{"formula": "initially clean buckled-dimer Si(100)-p(2×2) with 10.2 Cl atoms added per nm²", "case": "one impact of a neutral 15 eV Ar atom, normal incidence, b = 1.55 Å and 1.81 Å to Cl atoms at 0.7 Å and 1.9 Å below the top respectively, T_s = 0 K", "xc": "r2SCAN molecular dynamics", "remark": "the total energy wasn't well conserved; one trajectory, not a mean", "max. recoil KE of any Si slab atom [eV]": 0.88, "max. recoil KE of any Cl slab atom [eV]": 3.47}